Simulation summary

chalcopyrite copper thiogallate
functional: r2SCAN meta-GGA
high-frequency relative permittivity: 7.41
expt.: electronic permittivity = 6.15 (chalcopyrite)